Computed values

Calculations on molybdenum on the aluminum sublattice at the (113)[1-10] symmetric tilt CSL boundary (Σ = 11) in the L1_2 phase of Al3Sc (most stable site, one solute atom per 1.11 nm²) with r2SCAN yield a shortest Mo-Al distance from the solute of 2.81 Å, a shortest Mo-Sc distance from the solute of 2.89 Å, a Bader charge of the Mo solute of -1.22 e and a Voronoi volume of the Mo solute of 17.3 Å³.

With PBEsol, we obtain for rocksalt-structured Zn0.67Mg0.33O with substitutional Y (12.5% of cation sites) and charge-compensating cation vacancies (6.25% of cation sites) (stress-free, one quasi-random Zn23Mg16Y6O48 cell) (remark: the same calculation in r2SCAN+rVV10 missed its lab check) an energy relative to the wurtzite phase of -25.0 meV per formula unit.